Simulation summary

The (P_In + Mg_In) complex in zinc-blende indium monophosphide (charge state +1) was studied in DFT (r2SCAN), where its atoms-in-molecules (AIM) charge of one phosphorus atom 1.3 Å from the defect's center equals -0.70 e, its atoms-in-molecules (AIM) charge of one phosphorus atom 2.1 Å from the defect's center equals 0.06 e, its average partial charge from Bader analysis of 2 phosphorus atoms 3.0 Å away from the defect center equals -0.55 e, its average partial charge from Bader analysis of 2 phosphorus atoms 3.3 Å away from the defect center equals -1.05 e, its average partial charge from Bader analysis of 2 indium atoms 3.5 Å away from the defect center equals 0.82 e and its average partial charge from Bader analysis of 2 indium atoms 3.6 Å away from the defect center equals 0.82 e.